First-principles data

formula, space group, case, theory, result
KBiSTe, R3m, -, LDA, m_e* 0.16 m₀
ordered Ge₀.₅Si₀.₅C, R3m, shear strain of +2.4% between the [11̄00] and [0001] directions, HSE06, calculated smallest valence-to-conduction band gap at the same k-point 2.646 eV